acac loss from adsorbed Ru(acac)2(CO)2, giving Ru(acac)(CO)2* and acac*, over Ru(10-15) at a precoverage of 5.9 O atoms per nm², 1.69 nm² cell, acac: acetylacetonate | RPBE//rev-vdW-DF2 (remark: the layer rearranges into a higher form than its reference, and a lower one may exist; the search may have missed a lower arrangement of the layer; DFT didn't follow the whole path) | transition-state energy relative to the gas-phase reactant 2.70 eV
Si(111) with a monolayer of Cl in on-top sites (one per top-layer Si), one impact of a neutral 50 eV Ar atom, θ = 0°, impact point 0.1 Å from the uppermost Si atom, impact parameter 0.10 Å to an Cl at +2.1 Å and 0.10 Å to an Si at 0 Å relative to the top, T_s = 0 K, depth positive below the highest host atom, negative above | r²SCAN molecular dynamics (remark: one trajectory, not a mean) | net potential-energy increase ΔE_p after 219.9 fs 12.51 eV | net potential-energy increase ΔE_p after 303.9 fs 11.65 eV
homogeneous gas-phase reaction of the Ti(CH3CH(CH3)O)4 precursor with SiH4 (silylated product Ti(CH3CH(CH3)O)3(SiH3), byproduct CH3CH(CH3)OH) | ωB97X-D3(BJ) | Δ_rS(298 K, 1 bar) 48.7 J/(mol K) | ΔZPE of reaction 7.1 kJ/mol
subsurface P interstitial in Mo(110), most stable subsurface site at depths of 2.15 to 4.3 Å, 1.8 P per nm² | rev-vdW-DF2 (remark: in this small cell a structure with slid planes lies lower) | z(P) − z(top atoms of clean surface) -4.25 Å | distance between P and the closest Mo atom 2.14 Å | Bader net atomic charge Q(P) -0.81 e
SiCl adsorbed on Co/Si-terminated CoSi(100) precovered with 13.7 Si per nm², 1.17 nm² cell | rev-vdW-DF2 (remark: this method missed its lab check on clean surfaces; the surface itself rearranges) | reaction energy to form it from the gases SiH4, HCl and H2 -1.49 eV | change in adsorption energy relative to the clean surface (positive = weaker binding) 0.03 eV
orthorhombic ZrSi2 (Cmcm, no. 63), C in an interstitial position, additional low-energy C_i geometry, neighbours Si ×3 and Zr ×2, nearest pristine-lattice Si site at 1.83 Å | DFT-r2SCAN | q_Bader(C) -2.47 e | V_Bader(C) 13.0 Å³
hydroxylated α-cristobalite SiO2(101) (single silanols, 4.9 OH/nm²), band of the O-H stretch of OH bonded to Si (one mode per cell) at the reacting site before the step O-SiMe3* + MoO2Cl2 → O-MoO2Cl* + SiMe3Cl (earlier: SiMe3(NMe2) binds at O-H and loses NMe2 as HNMe2), 1.6 nm² surface cell | rev-vdW-DF2 | d_avg of the bonds involved in the stretching mode 0.974 Å
cubic NiAl (Pm-3m, no. 221), Ta randomly substituted for Al, 6.1 per 100 lattice sites, i.e. 12% of the Al sublattice, ferromagnetic initialization | DFT-PBEsol | mean absolute local magnetic moment 0.00 Bohr magnetons | largest local magnetic moment magnitude 0.00 Bohr magnetons
a-In–Ga–Zn–O with cation ratio In:Ga:Zn = 1:1:2, O atom (bonded to 1 In, 1 Ga and 1 Zn; 3.00 Å from the defect) at an O vacancy (charge +2; the missing O was bonded to 1 In, 1 Ga and 1 Zn; nearest metals In at 2.2 Å, Ga at 2.3 Å, Zn at 2.4 Å, Zn at 3.2 Å and Zn at 3.3 Å) | HSE06 on r²SCAN geometries (remark: such values missed their lab check; a learned potential made the glass) | ¹⁷O quadrupolar coupling constant C_Q 6.12 MHz
a-In–Ga–Zn–O with cation ratio In:Ga:Zn = 1:4:1, Zn atom (bonded to 4 O; 2.21 Å from the defect) at an O vacancy holding one H (charge +1; as H on metal; the missing O was bonded to 1 In, 1 Ga and 1 Zn; nearest metals Ga at 1.9 Å, In at 2.1 Å, Zn at 2.2 Å, Ga at 3.5 Å and Zn at 3.6 Å) | DFT-r2SCAN (remark: such values missed their lab check; a learned potential made the glass) | ⁶⁷Zn quadrupole coupling constant (C_Q) 27.3 MHz | asymmetry parameter of the nuclear quadrupole interaction 0.44
MoSi2 growth on Si-terminated h-MoSi2(10-11) by thermal ALD with sequential MoBr4 and SiH2I2 pulses, doses: 10 Pa for 2 s then 100 Pa for 10 s, with 5 s purges | a mean-field microkinetic model on r²SCAN+rVV10//rev-vdW-DF2 (worse than guessing on published processes) (remark: this model missed its lab check; growth from the precursor alone may be false; some by-products' volatility is assumed; saturation is unsure, as dense layers rebuild the surface; no growth of MoSi2; that may be false, as this functional puts deposition too far uphill) | net GPC (Mo, 200 °C) 0.010 atoms/nm² | net GPC (Si, 200 °C) 0.0060 atoms/nm²
parallel bilayer of MoSi2N4 sliding from AbBcBbA BcCaCcB to AbBcBbA CaAbAaC stacking, ε_xx = ε_yy = -2%, atomic planes listed from the bottom, A/B/C for anions and a/b/c for cations | r²SCAN+rVV10 (remark: not checked against measurements) | line energy of a shear domain wall in the Frenkel-Kontorova model 1.576 eV/nm | line energy of a tensile domain wall in the Frenkel-Kontorova model 2.696 eV/nm | Frenkel–Kontorova soliton width for a tensile wall 13.24 nm